Na2Te (Fm-3m); PBEsol, with HSE06's band energies; τ$_m$ (holes) 6 fs; μ$_p$ along the axis of maximum hole mobility, from full matrix elements 7 cm2/V·s; m*$_{DOS}$,h (HSE06 bands) 2.57 m_e; thermopower magnitude at a hole density of 10¹⁸ cm⁻³ from the same model 590 μV K⁻¹; hole weighted mobility μ$_w$ (mobility × DOS mass^(3/2)) 27 cm2/V·s; proportion of the resistance to hole transport caused by acoustic modes 5 %